NbRu2Ta2W (Cmmm) by r²SCAN -> volume 16 Å³/atom
MoS5SeW2 (Cm) by HISS -> calculated smallest direct gap 2.214 eV